DFT results

1. Sn2Mo3O8 (space group R3m): HSE06 hybrid DFT computed smallest valence-to-conduction band separation at the same k-point 2.15 eV, computed band gap with SOC 2.10 eV